DFT results

[DFT-PBEsol] Al1 Cu1 Ti2 [P4/mmm], under biaxial strain of -0.5% in the (001) plane: average volume per atom = 14.7 Å³/atom
[DFT-PBE] InGa6Sb7 [R3m], -2% uniaxial strain along [11-20]: average volume per atom = 30.6 Å³/atom